Q: What does DD-PBE0 on r²SCAN geometries give for an extra Ir atom in amorphous Ga2O3 (charge +2, mean over cells) (remark: not checked against measurements; a learned potential made the glass; charge or spin leaves the guest in some cells; an electronic state is unsure; a lower path may be missing; the glass settles at the lowest site, which raises the barrier)?
A: The diffusion barrier for 10 Å of travel starting at the global-minimum site is 4.16 eV.

Q: What does transition-state theory with Eckart tunneling on ωB97M-V//ωB97X-D3(BJ) give for the gas-phase abstraction MoH2(EtCp)2 + OH → MoH2(cyclo[C(CH2CH2)CHCHCHCH])(EtCp) + H2O (remark: not checked against measurements)?
A: The log10 of the high-pressure-limit rate constant (cm³ molecule⁻¹ s⁻¹) at 100 °C is -13.4, the log10 of the high-pressure-limit rate constant (cm³ molecule⁻¹ s⁻¹) at 200 °C is -13.2, the log10 of the high-pressure-limit rate constant (cm³ molecule⁻¹ s⁻¹) at 300 °C is -13.1 and the log10 of the high-pressure-limit rate constant (cm³ molecule⁻¹ s⁻¹) at 400 °C is -13.0.

Q: What does RPBE//rev-vdW-DF2 give for the HCl* → Cl* + H* elementary step on the (110) facet of Mo₃Si (Si termination, 11.8 O/nm² precoverage) (1.35 nm² surface supercell) (remark: the layer has a lower arrangement that the search missed; the surface itself rearranges; the clean surface's value is doubtful)?
A: The difference in gas-referenced transition-state energy between the covered and clean surfaces (covered − clean) is 0.60 eV.

Q: What does HSE06-D3(BJ)//r²SCAN+rVV10 give for the reaction Cu(SCH3)* + Cl* → Cu vacancy + CuCl(SCH3)(g) at a top Cu atom (originally bonded to 4 Cl) on CuCl₂ (001) (surface unit cell of 1.67 nm²) (remark: not checked against measurements; a lower magnetic state may exist; its electronic state is in doubt)?
A: The energy change on desorption of the etch product is 3.82 eV.

Task: estimate the HSE06 result for the (Sc(Zr) + C(O)) complex in monoclinic zirconium oxide (space group P2₁/c) (charge 0, spin 1/2, on the O site with 3 Zr at a mean 2.09 Å, about C1 symmetry, nucleus: O with 3 Zr at 2.01 to 2.11 Å, 2.82 Å from the atom with the most spin) (remark: this charge is never the stable one).
Answer: ¹⁷O principal hyperfine coupling constant (smallest in magnitude) -4.54 MHz, intermediate-magnitude principal value of the ¹⁷O hyperfine tensor -4.70 MHz, largest-magnitude principal value of the ¹⁷O hyperfine tensor -12.0 MHz and A_iso^core(¹⁷O) 1.77 MHz

Task: estimate the HSE06 result for Au(Hf) in hafnium zirconate (space group Pc) (polar orthorhombic phase, Hf and Zr in alternate (001) planes, charge -2, spin 1/2, about C1 symmetry, nucleus: O with 2 Zr at 2.13 to 2.19 Å, 1 Hf at 2.20 Å and 1 Au at 2.22 Å, 2.22 Å from the atom with the most spin).
Answer: integrated p spin density inside the atomic PAW sphere 0.072 electrons

Q: What does r²SCAN-D4/SMD//B3LYP-D4 give for the aqueous oxidation of the Ge-Ge bond of Ge(GeH3)3-GeH3 (a cluster model of germanium) by ClO⁻ (3 further explicit waters, etchant at 1 mol/L, one-step oxidation) (remark: this method missed its lab check)?
A: The Gibbs free energy of the reactant complex relative to the separated reactants at 25 °C is 26.4 kJ/mol, the Gibbs energy of the transition state relative to the separated reactants (2 Ge-O bonds form, Ge-Ge breaks and O-Cl breaks, 25 °C) is 76.8 kJ/mol and the Gibbs free energy change from the separated reactants to the product complex at 25 °C is -279.2 kJ/mol.

Q: What does a mean-field microkinetic model on r²SCAN+rVV10//rev-vdW-DF2 (worse than guessing on published processes) give for thermal Co ALD on Co(0001) with Co(tmeda)Cl₂ as the precursor and CH₃CH₂OH as the co-reactant (doses: 10 Pa for 2 s then 100 Pa for 10 s, with 5 s purges, tmeda: tetramethylethylenediamine) (remark: this model missed its lab check; the model has no sink for the precursor's carbon, so any that stays limits growth; no growth of Co; that may be false, as this functional puts deposition too far uphill)?
A: The net growth per cycle (GPC) of Co at 200 °C is 0.00 atoms/nm², the net growth per cycle (GPC) of Co at 300 °C is 0.00 atoms/nm² and the net growth per cycle (GPC) of Co at 400 °C is 0.0066 atoms/nm².

Task: estimate the rev-vdW-DF2 result for Rh(C5H7O2)3 adsorbed on Si-modified Rh(211) (4.5 Si adatoms per nm²) (1.78 nm² cell, acac: acetylacetonate).
Answer: smallest bond length between C of the adsorbate and Rh of the surface 2.10 Å, smallest bond length between O of the adsorbate and Si of the surface 1.72 Å, smallest bond length between O of the adsorbate and Rh of the surface 2.22 Å, longest intra-adsorbate C-C bond length 1.51 Å, r_max(Rh–O), adsorbate-internal bonds 2.16 Å and r_max(C–O), adsorbate-internal bonds 1.46 Å

Q: What does RPBE on rescaled r²SCAN geometries give for cleavage on the (001) plane of NiGe (space group Pnma) (MnP-type structure, axes b < a < c, cut between atomic planes 1.00 Å apart, with Ge outermost on both sides, reconstructed in a cell of 5.31 × 6.91 Å) (remark: not checked against measurements)?
A: The Griffith work of fracture after relaxation (both fracture surfaces together, lowest-energy structure identified by r2SCAN) is 2.20 J/m2.

Q: What does PBEsol give for interstitial platinum (Ptᵢ) diffusion in zinc monoxide (path: the lowest for long-range travel within one plane, charge 0) (remark: not checked against measurements)?
A: The migration barrier is 1.30 eV.

Q: What does r²SCAN ΔSCF on r²SCAN+rVV10 geometries give for a C atom (bonded to 2 H and 2 C; one of 2 alike) of intact adsorbed BuPO3H2 on hydroxyl-covered anatase TiO₂(001) with a terminal OH density of 4.7 × 10¹⁴ cm⁻² (adsorbed at an areal density of 0.78/nm²) (remark: not checked against measurements; the real surface's full reconstruction is left out)?
A: The core-level C 1s binding-energy shift (relative to C bonded to 2 H and 2 C in gaseous BuPO3H2, a mean over 2 such atoms) is -0.27 eV, the initial-state part of the C 1s shift (relative to C bonded to 2 H and 2 C in gaseous BuPO3H2, a mean over 2 such atoms) is 0.54 eV and the final-state (screening) part of the C 1s shift (relative to C bonded to 2 H and 2 C in gaseous BuPO3H2, a mean over 2 such atoms) is -0.81 eV.

Q: What does r²SCAN+rVV10 give for the ligand transfer O* + SOCl2 → O-SOCl* + Cl*, which hands Cl to a top Cu atom (originally bonded to 1 O) on bare (111) facet of Cu₂O (surface unit cell of 1.24 nm²) (remark: includes a rearrangement of the surface)?
A: The zero-point energy correction to the reaction energy, from separated reactants to product is 0.02 eV.

Task: estimate the HSE06 result for the (C(O) + Ba(Hf)) complex in monoclinic hafnium dioxide (space group P2₁/c) (charge +1, spin 1/2, on the O site with 3 Hf at a mean 2.08 Å, about C1 symmetry, nucleus: C with 2 O at 1.40 to 1.42 Å and 2 Hf at 2.37 to 2.46 Å, part of the defect and with the most spin) (remark: this charge is never the stable one).
Answer: ¹³C Fermi contact term a 109 MHz, anisotropic ¹³C HFC A_aniso (A∥ = A_iso + 2A_aniso) 68.4 MHz, Voronoi spin population of the atom 0.628 electrons, local s-channel spin population (PAW-sphere projection) 0.026 electrons and integrated p spin density inside the atomic PAW sphere 0.343 electrons

Q: What does rev-vdW-DF2 give for bond scission in adsorbed SiF₃CH₃ yielding SiF₂CH₃* + F* on the Ni/Si termination of NiSi(010) (Miller indices for b < a < c) (remark: not checked against measurements)?
A: The reaction energy for separately adsorbed reactants and products is -0.56 eV.

Task: estimate the r²SCAN-D4/SMD//B3LYP-D4 result for the reaction of the HF₂⁻ anion with SiH₂(GeH₃)–GeH₃ (model compound for SiGe) that cleaves the Si–Ge linkage in water (no further explicit solvent waters, etchant at 1 M, associative pathway) (remark: this method missed its lab check; with so few waters the separated reactants lie too high, so the etchant seems too reactive).
Answer: Gibbs free energy change from the separated reactants to the product complex at 25 °C -54.6 kJ/mol

Task: estimate the HSE06 result for interstitial H (charge 0; as H on metal; nearest metals Zn at 1.8 Å, Zn at 1.8 Å, Zn at 1.9 Å, Zn at 2.8 Å and In at 3.2 Å) in amorphous In-Zn oxide (In:Zn = 1:2) (remark: not checked against measurements; a learned potential made the glass).
Answer: energy relative to the mean of the two neighbouring charge states, positive if this form is never stable, counting only the hydride at -1 1.82 eV

Task: estimate the r2SCAN result for an Mo atom dissolved interstitially in amorphous ZrSiO₄ (defect charge 0, energetically preferred site of each cell, arithmetic mean over cells) (remark: a learned potential made the glass).
Answer: net atomic charge of Mo from Bader analysis 0.85 e and total spin magnetic moment 2 μB

Q: What does transition-state theory on rev-vdW-DF2//r²SCAN+rVV10 give for the reaction NH2* + MeOH → OMe* + NH3 (surface group's replacement) on amorphous Si2N2O with 1.7 NH2, 3.4 OH and 3.4 NH per nm² (1.18 nm² cell) (remark: not checked against measurements; its edge-sharing tetrahedra may be unusually reactive; one patch of a glass that a learned potential made)?
A: The base-10 logarithm of the forward reaction rate (s⁻¹ per vacant site) for the gaseous reactant at 1 Torr and 100 °C is -2.7, the base-10 logarithm of the forward reaction rate (s⁻¹ per vacant site) for the gaseous reactant at 1 Torr and 200 °C is -1.9, the base-10 logarithm of the forward reaction rate (s⁻¹ per vacant site) for the gaseous reactant at 1 Torr and 300 °C is -1.4 and the base-10 logarithm of the forward reaction rate (s⁻¹ per vacant site) for the gaseous reactant at 1 Torr and 400 °C is -1.0.

Q: What does HSE06-D3//r²SCAN+rVV10 give for GaMe3 adsorbed on bare zinc-blende ZnS(110) (molecularly adsorbed at 0.82 per nm²) (remark: the same calculation in r2SCAN+rVV10 missed its lab check)?
A: The electronic adsorption energy ΔE_ads, exothermic negative is -1.10 eV.

Task: estimate the r²SCAN+rVV10 result for the band of the skeletal bend at Ge bonded to three Ge and N (mixed with the motion of the slab's own bonds; torsion of CH3 bonded to N; one mode per cell) at the reacting site after the step SiMe3(NMe2) → SiMe3* + NMe2* on p(2×2) buckled-dimer reconstruction of clean Ge(100) (1.3 nm² supercell) (remark: the product may have lower forms).
Answer: relative contribution of the named vibration to the band 29 %

Q: What does harmonic transition-state theory on r²SCAN+rVV10//rev-vdW-DF2 give for the reaction Ir(acac)3* → Ir(acac)2* + acac* on Ir(211) precovered with 5.5 NH per nm² (1.82 nm² cell, acac: acetylacetonate) (remark: the same calculation in rev-vdW-DF2 missed its lab check on clean surfaces' barriers; the layer rearranges into a higher form than its reference, and a lower one may exist; the search may have missed a lower arrangement of the layer; DFT didn't follow the whole path; may be too fast, as any rise to the separated fragments isn't counted)?
A: The log10 of the rate constant of the forward reaction in s⁻¹ at 200 °C is -8.4, the log10 of the rate constant of the forward reaction in s⁻¹ at 300 °C is -4.4, the log10 of the rate constant of the forward reaction in s⁻¹ at 400 °C is -1.7 and the log10 of the unblocked reaction probability per gas-surface encounter at 300 °C (no blocking by the layer) is -8.3.

Q: What does rev-vdW-DF2 give for the reaction Pt(CH3)3(Cp)* + H* → Pt(CH3)3* + CpH* on Si-terminated PtSi(011) (axes b < a < c) precovered with 2.5 H per nm² (1.58 nm² surface supercell) (remark: this method missed its lab check on clean surfaces' barriers; the path may rise further; only an estimate, as no saddle converged)?
A: The transition-state energy relative to the separately adsorbed reactants is 1.20 eV.

Q: What does r²SCAN+rVV10 give for a Pca2_1 Hf₀.₅Zr₀.₅O₂(111) ferroelectric capacitor with Ir(111) electrodes under short-circuit boundary conditions (6 cation planes thick, ordered alloy, fcc Ir strained to fit the film, abrupt single-domain model, polarization counted from cubic fluorite, with 1/2 O removed and 1/2 N added for each outermost cation at its top interface, polarized toward the top interface) (remark: the same calculation in HSE06 missed its lab check)?
A: The electron injection barrier at the electrode from which the polarization points away is 2.09 eV, the electron barrier height for polarization directed toward the interface is 1.74 eV, the hole Schottky barrier height with polarization pointing away from the interface is 2.49 eV and the hole Schottky barrier height with polarization pointing toward the interface is 2.84 eV.